DFT results

SnGa2Sr5 [Fmmm], neutral V_Sn defect, 32-atom supercell, referenced to the pure elements by PET-OMat-S (machine-learned potential) => defect formation energy 2.28 eV
Al6Cu2Mo [P-3m1], neutral Cu_Mo defect, 36-atom supercell, referenced to the pure elements by MACE-MPA-0 (machine-learned potential) => defect formation energy -1.28 eV
HfWO5 [Pm], neutral O vacancy (site 5 of 10), 28-atom cell, from the pure elements by DFT-PBEsol => defect formation energy 3.97 eV
AuCaSrSi3 [Fmmm], neutral V_Ca defect, 24-atom supercell, referenced to the pure elements by DFT-r2SCAN => defect formation energy 3.47 eV
AlGa3PAs3 [Pmm2], neutral P_Al defect, 32-atom supercell, referenced to the pure elements by WC => defect formation energy 2.75 eV
InBiCu2Se4 [I-42m], neutral Cu_In defect, 32-atom supercell, referenced to the pure elements by MACE-MPA-0 (machine-learned potential) => defect formation energy 0.84 eV
AlZn2SrSi [I4mm], neutral V_Si defect, 25-atom supercell, referenced to the pure elements by DFT-r2SCAN => defect formation energy 1.89 eV
Mn5CuS8 [F-43m], neutral Cu_i defect, 28-atom supercell, referenced to the pure elements by DFT-PBEsol => defect formation energy 1.34 eV
EuFe2P2 [I4/mmm], neutral Fe-on-Eu antisite, 25-atom cell, from the pure elements by PET-OMat-S (machine-learned potential) => defect formation energy 3.96 eV
MoTaZr2C4 [P1], neutral Mo_Zr defect (site 1 of 2), 32-atom supercell, referenced to the pure elements by r2SCAN+SOC (remark: doubtful: it includes the strain energy of another functional's geometry) => defect formation energy 2.18 eV
Ga6RhSr [P4/mmm], neutral Rh_i defect, 32-atom supercell, referenced to the pure elements by DFT-r2SCAN => defect formation energy -0.50 eV
AlB2P3 [P3m1], neutral Al_P defect (site 4 of 6), 36-atom supercell, referenced to the pure elements by PET-OMat-S (machine-learned potential) => defect formation energy 1.90 eV
ScNbPd6 [P4/mmm], neutral Nb vacancy, 32-atom cell, from the pure elements by DFT-PBEsol => defect formation energy 2.32 eV
Zr3Ta2AlC2 [P3m1], neutral Zr vacancy (site 3 of 3), 32-atom cell, from the pure elements by DFT-PBEsol => defect formation energy 4.66 eV
Y2Sc2GaN5 [R3m], neutral Y vacancy (site 2 of 2), 30-atom cell, from the pure elements by r2SCAN+D3(BJ) => defect formation energy 9.39 eV
WTaSe2Te2 [P3m1], neutral V_Te defect (site 3 of 4), 36-atom supercell, referenced to the pure elements by r2SCAN+rVV10 => defect formation energy 2.79 eV
CdCaI4 [C2/m], neutral I_Ca defect, 36-atom supercell, referenced to the pure elements by r2SCAN+D3(BJ) => defect formation energy 7.00 eV
YCu3Al2 [P6/mmm], neutral Cu vacancy, 36-atom cell, from the pure elements by DFT-r2SCAN => defect formation energy 1.58 eV
Mo4S7Te [P3m1], neutral S vacancy (site 6 of 7), 36-atom cell, from the pure elements by r2SCAN+D3(BJ) => defect formation energy 3.45 eV
ferrous sulphate [Pnma], neutral Li_i defect, 48-atom supercell, referenced to the pure elements by DFT-PBEsol => defect formation energy -1.33 eV
Sr2AuZn4Al3 [P-4m2], neutral Sr vacancy, 40-atom cell, from the pure elements by WC (remark: doubtful: it includes the strain energy of another functional's geometry) => defect formation energy 3.35 eV
ZnSc3O [Pm-3m], neutral V_Zn defect, 40-atom supercell, referenced to the pure elements by DFT-HSE06 (remark: doubtful: it includes the strain energy of another functional's geometry) => defect formation energy 4.28 eV
CaScPt2Al [I-4m2], neutral Al-on-Sc antisite, 25-atom cell, from the pure elements by DFT-r2SCAN => defect formation energy 0.14 eV
Sn3InTi12 [Pmmm], neutral V_Sn defect (site 1 of 2), 32-atom supercell, referenced to the pure elements by OFR2 (remark: doubtful: it includes the strain energy of another functional's geometry) => defect formation energy 4.44 eV